Simulation summary

We ran DD-RSH-CAM on a neutral Na vacancy (V(Na)) (site 1 of 2) in monoclinic Na2MnGeO4 (Pc, monoclinic) (32-atom cell) (remark: doubtful) and found that its calculated widest gap near the Fermi level is 2.700 eV. When rhombohedral Au-Ag-Sn compound Au3AgSn3 (R-3, rhombohedral) is calculated with HSE06, the density of states within about 0.4 eV of the Fermi level is 0.305 states/eV per atom. We ran HISS on tetragonal lead selenide PbSe2 (I4/mcm, tetragonal) and found that its calculated widest gap near the Fermi level is 0.544 eV and its calculated gap between filled and empty levels is 0.544 eV. We ran PBEsol on a neutral Nb vacancy (next to 4 As and 2 P) in Ta3Nb5As3P5 (Cm) (32-atom cell, from the pure elements) and found that its formation energy is 4.01 eV. When the (110) monoclinic rubidium telluride Rb2Te5 surface (C2/m, monoclinic) (6.7 Å film) is calculated with HSE06, the mean distance to the nearest neighbour is 3.043 Å, the distance between the film's outermost nuclei is 4.524 Å and the shortest distance between two atoms is 2.742 Å. When tetragonal V-Co-Pt compound V5CoPt4 (P4/mmm, tetragonal) is calculated with r2SCAN+rVV10, the density of states within about 0.2 eV of the Fermi level is 0.755 states/eV per atom. We ran DSH on Nb substituting for In in delafossite CuInO2 (R-3m) (14.3% Nb) (remark: doubtful: the moment doesn't fit the electron count, so bands are partly filled on this k-mesh) and found that its calculated widest gap near the Fermi level is 0.899 eV, its calculated gap between filled and empty levels is 0.000 eV, its net spin moment of the cell is 1.5 μB and its largest spin moment on one atom is 0.865 μB. We ran PBEsol+DMFT on AlB2-type CrB2 and found that its largest lasting moment of a d shell in the paramagnet is 1.045 μB and its largest instantaneous moment of a d shell is 2.144 μB.